HfMgO3 in R3c, wavelength: 1550 by crystal optics for second-harmonic generation (r2SCAN's bands, shifted to HSE06's gap) → SHG walk-off angle (best PM direction, 1550 nm fundamental) 0.6 degrees, 1550 nm birefringence 0.022, shortest phase-matched second-harmonic wavelength 589 nm
InScS3 in Cmc21, wavelength: 1550 by crystal optics for second-harmonic generation (r2SCAN+rVV10's bands, shifted to HSE06's gap) → SHG walk-off angle (best PM direction, 1550 nm fundamental) 5.7 degrees, 1550 nm birefringence 0.359, shortest phase-matched second-harmonic wavelength 482 nm
N2S3O in Cc, wavelength: 1550 by crystal optics for second-harmonic generation (r2SCAN+rVV10's bands, shifted to HSE06's gap) → SHG walk-off angle (best PM direction, 1550 nm fundamental) 6.0 degrees, 1550 nm birefringence 0.192, shortest phase-matched second-harmonic wavelength 432 nm